Simulation summary

formula, space group, case, functional, remark, formation energy [eV per atom]
cadmium lead telluride (Cd₅Pb₃Te₈), Cm, -, SCAN, doubtful: it includes the strain energy of another functional's geometry, -0.36
TaMnRuAl intermetallic, F4̄3m, -, LDA, -, -0.44
GdScSb4, Amm2, -, PET-OMat-S (machine-learned potential), -, -0.61
Si₂CGe, P3m1, -, PBEsol, -, 0.31
ordered Hf₀.₅Ti₀.₅Si₀.₅Ge₀.₅, Pmm2, -, RPBE, doubtful: it includes the strain energy of another functional's geometry, -0.42
AgH₄InO₄, P2/m, -, SevenNet-l3i5+D3(BJ) (machine-learned potential), -, -0.96
L10 PtZn, -, -, r2SCAN, doubtful: it includes the strain energy of another functional's geometry, -0.62
yttrium iron aluminum antimonide (Y₂Fe₂AlSb), Amm2, -, SevenNet-l3i5 (machine-learned potential), -, -0.38
cadmium mercury zinc telluride (CdHg₂Zn₃Te₆), Cm, -, PBEsol, -, -0.29
ordered NaCl₀.₇₅Br₀.₂₅, I4/mmm, -, PW91, doubtful: it includes the strain energy of another functional's geometry, -1.83
Hf₃VSSe₇, -, two-dimensional structure, PBEsol, -, -1.14
hafnium tantalum carbide (HfTa₃C₄), Pm3̄m, -, r2SCAN, -, -0.85
ordered AlP₀.₅As₀.₅, R3m, -, PBE+D3(BJ), -, -0.49
ordered Sr₀.₅Ca₀.₅Zr₀.₅Ti₀.₅O₃, F4̄3m, -, PBE, -, -3.14
GaGe₂SbS₅, P3m1, -, PBEsol, doubtful: it includes the strain energy of another functional's geometry, -0.34
NbVS₃Te, P3m1, -, r2SCAN, doubtful: it includes the strain energy of another functional's geometry, -0.97
cesium lithium antimonide (CsLi₂Sb), Fm3̄m, -, MACE-MPA-0 (machine-learned potential), -, -0.31
PbSiCSn, Cm, -, PBEsol, -, 0.43
AlBN₂, P3m1, -, PBEsol, -, -1.05
Hf₄AgZnAl₆ intermetallic, C2/m, -, PBEsol, -, -0.42
ordered Mg₀.₅Cd₀.₅PbO₂, I4mm, -, r2SCAN+rVV10, -, -1.42
Cd₂AsBr, P3m1, -, PBEsol+D3(BJ), -, -0.25
zinc-blende Sn₀.₅Ge₀.₅, -, -, r2SCAN, doubtful: it includes the strain energy of another functional's geometry, 0.03
tin hafnium niobium oxide (Sn₂HfNbO₆), P4/mmm, -, PBEsol, -, -2.26